Calculated properties

We ran r²SCAN+rVV10 on a surface F atom (bonded to Hf; 0.5 Å below the adsorbate-free surface's top heavy atom; one of 2 alike) beside intact adsorbed CoCp(CO)2 on surface-fluorinated (1̄11)-oriented monoclinic HfO₂ (fluorine areal density 18.3 nm⁻²) (adsorbate coverage of 0.76 per nm²) (remark: the surface is metastable, as it has a lower form; a bond of the surface opens) and found that its interatomic distance between bonded F and Hf atoms is 1.91 angstrom.